Simulation summary

r2SCAN+rVV10 predicts that the reaction B-N + H2O → B-OH + H-N of one molecule with one B-N bond in amorphous SiBCN network in which 8% of the atoms are hydrogen (simulation cell Si$_{28}$B$_{24}$N$_{54}$C$_{8}$H$_{10}$) (at one 1.49 Å bond picked as typical, with the attacked B bonded to 2 N and 1 C, and the leaving N to 1 B and 2 Si at angles of 104° and 129° to the bond, at the transition state) (remark: the glass is a bond-switching model) has a Bader charge on the attacked B atom of 2.22 e, a QTAIM charge of the leaving N atom of -2.13 e, an AIM charge on the oxygen atom from the reactant molecule of -1.33 e and a Bader charge on the transferred H atom of 0.54 e.
r2SCAN+rVV10 predicts that the reaction B-O + HF → B-F + H-O of one molecule with one B-O bond in amorphous Si$_{28}$B$_{6}$P$_{4}$O$_{75}$ (BPSG, 3 B : 2 P : 14 Si) (at one 1.35 Å bond picked for a low product, with the attacked B bonded to 3 O, and the leaving O to 1 B and 1 Si at an angle of 134° to the bond, in the product) (remark: the glass is a bond-switching model; the attacked bond doesn't fully break) has a Bader charge on the attacked B atom of 2.47 e, a QTAIM charge of the leaving O atom of -1.53 e, an AIM charge on the fluorine atom from the reactant molecule of -0.86 e and a Bader charge on the transferred H atom of 0.70 e.